Simulation summary

Pb4RhSb3O13 in R3m was studied in r2SCAN, where its energy offset between the first and second valence bands equals 0.00 eV. Within r2SCAN shifted to the HSE06 gap, cubic Cs₂MnFe(CN)₆ in Fm3̄m is found to have a refractive index n (λ → ∞) of 1.76, an ε∞ of 3.08, a refractive index at a wavelength of 589 nm of 1.79, an Abbe value of 34, a photon energy at which the direct absorption coefficient reaches 1 μm⁻¹ of 5.27 eV and a computed absorption onset energy minus bandgap of 0.42 eV. Within r2SCAN, hexagonal Gd₂OSeF₂ in P6₃/m is found to have a ⟨V_Bader⟩(Gd) of 14.8 Å3, a ⟨V_Bader⟩(O) of 12.3 Å3, a ⟨V_Bader⟩(Se) of 30.3 Å3 and a ⟨V_Bader⟩(F) of 12.9 Å3. Within r2SCAN, Ta2InC in P63/mmc is found to have a Drude plasma frequency of 4.51 eV, a root-mean-square Fermi velocity of 5.51 ×10⁵ m/s, a product of resistivity and mean free path of 14.6 ×10⁻¹⁶ Ω m², an ωp,min of 3.09 eV, a maximum Drude plasma frequency of 5.07 eV and a ρ0λ along the best axis of 11.9 ×10⁻¹⁶ Ω m². tetragonal Ni₂PdAl₂ in P4/mbm was studied in r2SCAN, where its ε1 at 633 nm equals -4.6 and its imaginary part of the dielectric constant at a wavelength of 633 nm equals 14. Within r2SCAN, rhombohedral Na₄PaHf₃S₈ in R3̄m is found to have a Vzz(Hf) of 4.94 ×10²¹ V/m², a quadrupole asymmetry parameter for hafnium of 0.67, an abs(CQ) for Hf of 402 MHz and a Hf NQR frequency ν_NQR (highest line) of 82.1 MHz. Within r2SCAN+rVV10 shifted to the HSE06 gap, monoclinic SbSe₂ in C2/m is found to have a principal refractive index at 589 nm (9° from a) of 3.52, a n(589 nm) nearly ⊥ ab of 4.62 and a refractive index for 589 nm light polarised parallel to the b-axis of 4.95. Within r2SCAN, Ba6NpO8 in Fm-3m is found to have a formation energy from the elements of -2.96 eV per atom. monoclinic CsRaSiO₃(OH) in P2₁ was studied in r2SCAN shifted to the HSE06 gap, where its refractive index n (λ → ∞) equals 1.69, its ε∞ equals 2.85, its refractive index at a wavelength of 589 nm equals 1.71, its birefringence in the long-wavelength limit equals 0.003, its birefringence Δn at 589 nm equals 0.003 and its Abbe value equals 57. Within r2SCAN+rVV10, trigonal ZnC in P3̄m1 is found to have a DOS(EF) of 0.14 per eV per atom. Within HSE06, triclinic CaNi₂O₄ in P1̄ is found to have a computed lowest direct bandgap of 2.70 eV. monoclinic Y₄PtSe₂S in P2/m was studied in r2SCAN, where its elastic stiffness C11 equals 124 GPa, its elastic stiffness C12 equals 44.4 GPa, its elastic stiffness C13 equals 50.2 GPa, its elastic stiffness C22 equals 138 GPa, its elastic stiffness C23 equals 55.1 GPa and its elastic stiffness C33 equals 117 GPa.